DFT results

Crystal & Symmetry & System & experiment & Theory & Calculated band gap [eV] \\
\hline
MoPt2-type WPt$_2$ & - & +3% biaxial strain in the (001) plane, other dimensions held & - & r²SCAN+D3(BJ)-ATM & 0.0 \\
zinc-blende ZnS & F-43m & - & band gap 3.84 eV (β, zincblende) & r²SCAN+D3(BJ) & 2.8 \\
Ni3Zn3Ge & R-3m & - & - & rev-vdW-DF2 & 0.0 \\
V$_2$Tl & I4/mmm, #139 & on the lattice of Nb2Tl & - & HISS & 0.0 \\